Simulation summary

Sr2NiPaO6 (space group C2/m) | r²SCAN+U | electron mass parallel to the b-axis 0.37 mₑ | electron effective mass along [001] 0.64 mₑ
strontium magnesium fluoride (space group Cmc2_1) | r²SCAN | electron mass parallel to the b-axis 0.53 mₑ | electron effective mass along [001] 0.58 mₑ | conduction-band effective mass along a 0.62 mₑ
Tl2Sc2UTe6 (space group C2/m) | r²SCAN+rVV10 | electron mass parallel to the b-axis 4.8 mₑ | me* (2° from [100]) 4.8 mₑ | electron m* at 2° relative to the a–b plane normal 29 mₑ
Ca2CmNbO6 (space group Pc) | r²SCAN | electron mass parallel to the b-axis 2.2 mₑ | conduction-band effective mass along a 2.9 mₑ | conduction-band effective mass normal to the (001) plane 6.0 mₑ
MgTe (space group R-3m) | r²SCAN+rVV10 | electron effective mass in the ab plane 0.32 mₑ | electron effective mass along [001] 10 mₑ
Hf3O3N2 (space group Cmc2_1) | r²SCAN | conduction-band effective mass along a 0.80 mₑ | electron mass parallel to the b-axis 2.5 mₑ | electron effective mass along [001] 4.0 mₑ
SrAlON (space group Pca2_1) | r²SCAN | conduction-band effective mass along a 0.34 mₑ | electron effective mass along [001] 0.40 mₑ | electron mass parallel to the b-axis 0.42 mₑ
Cs2SrP4O12 (space group I-4) | r²SCAN | electron effective mass in the ab plane 0.52 mₑ | electron effective mass along [001] 0.57 mₑ
Gd2V2O7 (space group P-1) | r²SCAN+U | me* (12° from [100]) 4.1 mₑ | electron m* at 16° relative to the a–b plane normal 14 mₑ | electron effective mass m* along a direction tilted 9° from the reciprocal axis b* 25 mₑ
K2TlLaO4 (space group P2/m) | r²SCAN | electron mass parallel to the b-axis 0.33 mₑ | conduction-band effective mass along a 0.35 mₑ | conduction-band effective mass normal to the (001) plane 0.52 mₑ
Tl3Sr2UTe6 (space group C2/m) | r²SCAN+rVV10 | me* (4° from [100]) 2.9 mₑ | electron mass parallel to the b-axis 3.8 mₑ | electron m* at 4° relative to the a–b plane normal 23 mₑ
SrCa2CuF8 (space group P-1) | r²SCAN | effective mass of electrons at an angle of 5° to [1−10] 10 mₑ
TlAtO3 (space group R3m) | r²SCAN | electron effective mass in the ab plane 0.40 mₑ | electron effective mass along [001] 0.37 mₑ
FrAgPuSe3 (space group Cmcm) | r²SCAN+rVV10 | conduction-band effective mass along a 3.7 mₑ | electron effective mass along [001] 15 mₑ
CaVSiO5 (space group C2/c) | r²SCAN+U | electron effective mass along [001] 0.72 mₑ | conduction-band effective mass along the bc-plane normal 12 mₑ
K2Cu2ThS4 (space group C2/m) | r²SCAN | electron effective mass along [001] 0.68 mₑ | electron mass parallel to the b-axis 0.72 mₑ | conduction-band effective mass along the bc-plane normal 20 mₑ